Simulation summary

| Crystal | Space group | Functional | Band gap by HSE06 [eV] |
|---|---|---|---|
| CdPd2F6 | #18 | hybrid DFT (HSE06) | 3.58 |
| matlockite-type europium fluorobromide | - | hybrid DFT (HSE06) | 3.28 |